Calculations on FeNiB2 (Amm2) (+0.75% shear deformation between [001] and [010]) with r2SCAN yield an electronic density of states near the Fermi level (within about 0.2 eV) of 0.264 states/eV per atom, a Fermi-surface average of v_F of 4.656 10⁵ m/s, a spin polarization ratio near the Fermi energy of 17.86 % and a maximum local spin moment of 1.526 Bohr magnetons.
With PBEsol, we obtain for ThAu2Al2 (P4/nmm) (+1.5% biaxial strain in the (110) plane) an electronic density of states near the Fermi level (within about 0.2 eV) of 0.414 states/eV per atom, a strain energy of 5.415 meV/atom and an average in-plane stress (σ_xx + σ_yy)/2 (tensile > 0) of 2.811 GPa.
With r2SCAN, we obtain for MgCuPCl (Pmm2) (at a pressure of 6 GPa) an electronic density of states near the Fermi level (within about 0.2 eV) of 0.195 states/eV per atom and a Fermi-surface average of v_F of 5.295 10⁵ m/s.
Calculations on Pb2RuSnO6 (P4/mmm) with PBE yield an electronic density of states near the Fermi level (within about 0.2 eV) of 0.341 states/eV per atom, a spin polarization ratio near the Fermi energy of -7.87 % and a maximum local spin moment of 0.833 Bohr magnetons.
With PBEsol, we obtain for Pb2GeSi5 (Cm) (remark: doubtful) an electronic density of states near the Fermi level (within about 0.2 eV) of 0.126 states/eV per atom.
With PBEsol, we obtain for HfTa (R-3m) an electronic density of states near the Fermi level (within about 0.2 eV) of 1.373 states/eV per atom and a Fermi-surface average of v_F of 5.011 10⁵ m/s.
With PBE, we obtain for AlBAs2 (C2/m) an electronic density of states near the Fermi level (within about 0.2 eV) of 0.097 states/eV per atom.
With PBEsol, we obtain for hcp Ag (P63/mmc) an electronic density of states near the Fermi level (within about 0.2 eV) of 0.286 states/eV per atom and a Fermi-surface average of v_F of 13.35 10⁵ m/s.
With PBE, we obtain for HfSeTe (P3m1) (+3% uniaxial strain along [1-100], other dimensions held) an electronic density of states near the Fermi level (within about 0.2 eV) of 0.153 states/eV per atom and a Fermi-surface average of v_F of 3.613 10⁵ m/s.
Calculations on B2 CoGa (Pm-3m) with SCAN yield an electronic density of states near the Fermi level (within about 0.2 eV) of 0.501 states/eV per atom and a Fermi-surface average of v_F of 2.581 10⁵ m/s.
Calculations on TiHfSi2 (Pmmm) with PBE yield an electronic density of states near the Fermi level (within about 0.2 eV) of 0.514 states/eV per atom and a Fermi-surface average of v_F of 4.503 10⁵ m/s.
With AM05, we obtain for dimanganese phosphide (P-62m) (spin polarisation off) an electronic density of states near the Fermi level (within about 0.2 eV) of 1.065 states/eV per atom and an energy difference ΔE with respect to the ferromagnetically initialised state of 63.02 meV per Mn atom.